| Crystal | Symmetry | Functional | Remark | Energy of mixing from Ga2BN2P and Ga2BN2As in the Imm2 structure [meV/atom] |
|---|---|---|---|---|
| Ga$_4$B$_2$N$_4$AsP | Cm | rSCAN | doubtful: it includes the strain energy of another functional's geometry | 1.644 |